- Al$_3$V (vanadium trialuminide) in I4/mmm, No. 139, site-exchange disorder, D022 structure, long-range order parameter 0.00, where 1 is ordered and 0 random, begun with parallel moments: PBEsol (remark: a cell changed shape, which a film might not allow) typical V–V nearest-neighbor distance 2.61 Å, typical separation of V from its nearest Al neighbour 2.65 Å, typical Al–Al nearest-neighbor distance 2.69 Å